Calculated properties

r²SCAN+SOC gives Hf3ZrTi2Au3Cu3 in Cmm2 (+2.4% uniaxial strain along [001]) a density of states within about 0.4 eV of the Fermi energy of 0.501 states/eV per atom.
HSE06 hybrid DFT predicts that trigonal BaSi2 has a density of states within about 0.4 eV of the Fermi energy of 0.222 states/eV per atom.
BEEF-vdW predicts that monoclinic Cr2TiNbHf2N6 in C2 has a density of states within about 0.4 eV of the Fermi energy of 0.424 states/eV per atom, a degree of spin polarisation around EF of 3.10 % and a maximum atom-resolved spin moment of 2.473 μ_B.
HSE06+D3(BJ) gives monoclinic NbTeS in P2/m a density of states within about 0.4 eV of the Fermi energy of 0.419 states/eV per atom, an ω_max(Γ) of the simulation cell of 378.5 cm^-1 and a ΔH_mix relative to NbTe2 (P-3m1) and NbS2 (P-3m1) of -8.936 meV/atom.
vdW-DF-cx gives tetragonal PtNiRu2 in P4/mmm a density of states within about 0.4 eV of the Fermi energy of 1.535 states/eV per atom.
vdW-DF-cx gives GeSn2 in P3m1 (+4.5% uniaxial strain along [0001], other dimensions held) a density of states within about 0.4 eV of the Fermi energy of 0.176 states/eV per atom.
DFT-LDA gives orthorhombic V6Mo3MnCr2 in Cmmm (+2.4% strain along [010], no Poisson relaxation) a density of states within about 0.4 eV of the Fermi energy of 0.821 states/eV per atom.
HSE06 hybrid DFT gives orthorhombic Ta2TiMo9 in Immm a density of states within about 0.4 eV of the Fermi energy of 0.476 states/eV per atom, an ω_max(Γ) of the simulation cell of 304.1 cm^-1 and a ΔH_mix relative to TaMo3 (Fm-3m) and TiMo3 (Fm-3m) of -4.503 meV/atom.
r2SCAN meta-GGA predicts that monoclinic ZrScRh10 in C2/m has a density of states within about 0.4 eV of the Fermi energy of 1.075 states/eV per atom, an ω_max(Γ) of the simulation cell of 248.3 cm^-1 and a ΔH_mix relative to ZrRh5 (Cmmm) and ScRh5 (Cmmm) of 1.087 meV/atom.
MS-PBEl predicts that tetragonal Mg2Sr in I41/amd has a density of states within about 0.4 eV of the Fermi energy of 0.743 states/eV per atom.
HSE06 hybrid DFT gives rhombohedral HfZrAsN in R3m a density of states within about 0.4 eV of the Fermi energy of 0.086 states/eV per atom.
DFT-LDA predicts that Sc3Co6In2Ga in C2/m has a density of states within about 0.4 eV of the Fermi energy of 0.519 states/eV per atom.
rVV10 gives hexagonal HfN in P63/mmc a density of states within about 0.4 eV of the Fermi energy of 0.258 states/eV per atom.
rev-vdW-DF2 predicts that Y2CS in R-3m has a density of states within about 0.4 eV of the Fermi energy of 0.182 states/eV per atom.
SCAN+rVV10 predicts that orthorhombic PtGe in Imm2 has a density of states within about 0.4 eV of the Fermi energy of 0.431 states/eV per atom.
GGA-PBEsol gives YLu3B4 in Cm a density of states within about 0.4 eV of the Fermi energy of 0.599 states/eV per atom, a modulus of rigidity (Hill average) of 59.35 GPa, a Hill-averaged Young's modulus of 141.8 GPa, an ω_max(Γ) of the simulation cell of 958.8 cm^-1, a ΔH_mix relative to YB (Cmcm) and LuB (Cmcm) of 4.351 meV/atom and a Poisson's ratio (Hill) of 0.195.